Computed values

Within r²SCAN, the recoil ejection of AlF from the surface of α-Al₂O₃(0001), initially bare, with O replaced by 2 F at 0.7 per nm² (outward-normal kick to the whole AlF group, 2 Al-O and 1 Al-F bonds to the surface, Al 1.63 Å below the highest atom, 1.37 nm² cell, 0 K) is found to have an avg. Bader charge (bonded O neighbors, pre-kick) of -1.64 e.
The recoil ejection of HfF from the surface of fluorinated monoclinic HfO2(-111), with 18.3 F per nm² (kick along the outward normal to the group HfF as a whole, which has 4 Hf-O and 4 Hf-F bonds to the surface and whose Hf lies 2.02 Å below the highest atom, 1.31 nm² cell at 0 K) was studied in r²SCAN, where its avg. Bader charge (bonded O neighbors, pre-kick) equals -1.30 e.
Within r²SCAN, the recoil ejection of SiF(OH) from the surface of amorphous SiO₂ bearing OH, reconstructed and then loaded with 0.7 HF per square nanometre (T = 0 K, supercell area 1.45 nm², outward normal recoil of the whole SiF(OH) species, with its Si atom 2.58 Å deeper than the topmost atom and 2 Si–O bonds to the surface) (remark: a learned potential made the glass) is found to have an avg. Bader charge (bonded O neighbors, pre-kick) of -1.62 e.